Computed values

With DFT-LDA, we obtain for orthorhombic RbLi2O3 (rubidium lithium oxide) (Imm2, no. 44) (remark: doubtful: it includes the strain energy of another functional's geometry) an enthalpy of mixing ΔH_mix from the Immm end members RbO and LiO of 102.6 meV atom⁻¹.